crystal	symmetry	theory	result
orthorhombic ScZrSe	Cmcm, no. 63	r2SCAN	C11 160 GPa; C12 66.9 GPa; C13 21.4 GPa; C22 175 GPa; C23 45.4 GPa; C33 200 GPa
monoclinic Ga4Al2Bi	C2/m, no. 12	r2SCAN	C46 -2.3 GPa
trigonal CsBaScBr6	P-31c, no. 163	r²SCAN+rVV10	density of states effective mass for electrons 23 m_e; effective density of states in the conduction band at 300 K 2.7e+21 cm⁻³; CB1–CB2 separation 0.00 eV; hole effective mass 10 m_e; valence-band density-of-states effective mass 19 m_e; effective DOS Nv (T = 300 K) 2.1e+21 cm⁻³
tetragonal Ni2Pd2GeSi	P4mm, no. 99	HSE06	computed VBM–CBM gap 0.00 eV